Compound & Symmetry & System & Theory & Remark & Result \\
\hline
rutile TiO2 & P42/mnm & Re on Ti's site, charge 0, spin 3/2, about D2h symmetry, nucleus: Ti with 6 O at 1.92 to 2.00 Å, 2.99 Å from the atom with the most spin, mean of 2 alike & r²SCAN on HSE06 geometries & - & N↑ − N↓ in the atom's Voronoi cell 0.033 electrons \\
monoclinic HfO2 & P21/c & In on Hf's site next to Nb on Hf's site, charge -1, spin 1/2, about C1 symmetry, nucleus: Hf with 7 O at 2.03 to 2.25 Å, 3.42 Å from the atom with the most spin & r²SCAN on HSE06 geometries & - & N↑ − N↓ in the atom's Voronoi cell 0.009 electrons \\
HfSiO4 & I41/amd & B on Si's site next to F on O's site, charge -1, spin 1/2, about Cs symmetry, nucleus: Hf with 7 O at 2.09 to 2.32 Å and 1 F at 2.18 Å, 3.39 Å from the atom with the most spin & DD-PBE0 on HSE06 geometries & this charge is never the stable one & N↑ − N↓ in the atom's Voronoi cell 0.021 electrons \\
4H-SiC & P6_3mc, #186 & Mg-B pair (Mg_Si–B_Si), 4H polytype, charge -1, spin 1, on the quasi-cubic site of Si and the quasi-cubic site of Si, about C1 symmetry, nucleus: Si with 4 C at 1.87 to 1.91 Å, 1.89 Å from the atom with the most spin & r²SCAN on HSE06 geometries & the ground state is unsure & N↑ − N↓ in the atom's Voronoi cell 0.008 electrons \\
A-type La2O3 & - & Sc at the La position, charge -1, spin 1/2, about Cs symmetry, nucleus: La with 7 O at 2.36 to 2.84 Å, 5.34 Å from the atom with the most spin & r²SCAN on HSE06 geometries & the cell is far too small for this state & N↑ − N↓ in the atom's Voronoi cell 0.062 electrons \\
C & Fd-3m & Be on C's site next to Si on C's site, charge -1, spin 1/2, about C3v symmetry, nucleus: C with 4 C at 1.52 to 1.55 Å, 2.66 Å from the atom with the most spin, mean of 3 alike & r²SCAN on HSE06 geometries & - & N↑ − N↓ in the atom's Voronoi cell 0.013 electrons \\
Si-I & - & interstitial Mg atom, charge +1, spin 1/2, about Td symmetry, nucleus: Si with 4 Si at 2.35 to 2.36 Å, 9.74 Å from the atom with the most spin, mean of 12 alike & HSE06 & probably depends on the cell's size; sensitive to the k-mesh & N↑ − N↓ in the atom's Voronoi cell 0.005 electrons; spin-up minus spin-down p occupation in the atom's PAW sphere 0.001 electrons \\
cubic InP & F-43m, #216 & vacancy-O pair (Va_In–O_P), charge -1, spin 1/2, about Cs symmetry, nucleus: P with 3 In at 2.51 to 2.53 Å, 3.98 Å from the atom with the most spin, mean of 2 alike & DD-PBE0 on HSE06 geometries & - & N↑ − N↓ in the atom's Voronoi cell 0.032 electrons \\
monoclinic ZrO2 & P2_1/c, #14 & vacancy-Nb pair (Va_O–Nb_Zr), charge 0, spin 1/2, on the O site with 4 Zr at a mean 2.21 Å, about C1 symmetry, nucleus: Zr with 6 O at 2.07 to 2.22 Å, 3.39 Å from the atom with the most spin & HSE06 & - & N↑ − N↓ in the atom's Voronoi cell -0.011 electrons; s-orbital spin population in the atom's PAW sphere -0.002 electrons; spin-up minus spin-down p occupation in the atom's PAW sphere -0.001 electrons; atomic d spin population ρd (PAW sphere) -0.003 electrons \\
rutile SnO2 & P4_2/mnm, #136 & Y at the Sn position, charge +1, spin 1, about C2v symmetry, nucleus: Y with 6 O at 2.12 to 2.40 Å, part of the defect, 2.4 Å from the atom with the most spin & HSE06 & - & N↑ − N↓ in the atom's Voronoi cell -0.011 electrons; s-orbital spin population in the atom's PAW sphere -0.002 electrons; spin-up minus spin-down p occupation in the atom's PAW sphere -0.009 electrons; atomic d spin population ρd (PAW sphere) -0.013 electrons \\
rock salt MgO & - & Pb at the Mg position, charge +1, spin 1/2, about Oh symmetry, nucleus: Pb with 6 O at 2.24 Å, part of the defect and with the most spin & PBEsol on HSE06 geometries & - & N↑ − N↓ in the atom's Voronoi cell 0.262 electrons \\
HfZrO4 & Pc & F on O's site next to Y on Zr's site, polar orthorhombic phase, Hf and Zr in alternate (001) planes, charge -1, spin 1/2, on the O site with 1 Hf and 2 Zr at a mean 2.11 Å, about C1 symmetry, nucleus: Zr with 7 O at 2.07 to 2.22 Å, 3.33 Å from the atom with the most spin & DD-PBE0 on HSE06 geometries & this charge is never the stable one & N↑ − N↓ in the atom's Voronoi cell 0.096 electrons \\
low quartz (SiO2) & - & Li-Hf pair (Li_i–Hf_Si), charge 0, spin 1/2, about C2 symmetry, nucleus: Hf with 4 O at 1.94 to 2.05 Å, part of the defect and with the most spin & DD-PBE0 on HSE06 geometries & this charge is never the stable one & N↑ − N↓ in the atom's Voronoi cell 0.640 electrons \\
rutile GeO2 & P42/mnm & F on O's site next to N on O's site, charge +1, spin 1/2, about C2v symmetry, nucleus: F with 3 Ge at 2.01 to 2.07 Å, part of the defect, 2.46 Å from the atom with the most spin & PBEsol on HSE06 geometries & - & N↑ − N↓ in the atom's Voronoi cell -0.001 electrons \\
sinoite (Si2N2O) & - & Mn at the Si position, charge +1, spin 1, about C1 symmetry, nucleus: Si with 1 O at 1.61 Å and 3 N at 1.71 to 1.76 Å, 3.0 Å from the atom with the most spin, mean of 2 alike & r²SCAN on HSE06 geometries & - & N↑ − N↓ in the atom's Voronoi cell 0.009 electrons \\
cubic Y2O3 & Ia-3 & F on O's site next to Zr on Y's site, charge -1, spin 1/2, on the Y site with 6 O at a mean 2.28 Å, about C1 symmetry, nucleus: F with 3 Y at 2.27 to 2.38 Å, part of the defect, 2.31 Å from the atom with the most spin & HSE06 & - & N↑ − N↓ in the atom's Voronoi cell 0.004 electrons; spin-up minus spin-down p occupation in the atom's PAW sphere 0.001 electrons \\